Computed values

Calculations on trigonal W₂Nb₂Se₃STe₄ (No. 156) with rVV10 yield a V/N of 24.4 A^3/atom.

With DFT-PBE, we obtain for Sn on the Pd site (SnPd) (site 4 of 4) in monoclinic barium palladium mercury oxide Ba₂Pd₇Hg₃O₁₄ (No. 12) (1 in 7) a unit-cell parameter a of 11.24 Å, a cell parameter along the b axis of 6.266 Å, a lattice parameter c of 11.07 Å, an average distance from the dopant site to its 4 nearest neighbors of 2.056 Å and a change in average atomic volume of 2.501 %.

Calculations on a (112̄0)-oriented surface of rhombohedral In₂PSb (No. 160) (8.8 Å film) with DFT-PBEsol yield an average nearest-neighbor distance ⟨dNN⟩ of 2.605 Å, a separation of the film's two opposite outermost atomic planes of 7.695 Å and a shortest interatomic contact of 2.526 Å.

With HSE03, we obtain for SnSi3 (P-4m2) a computed bandgap of 0.55 eV.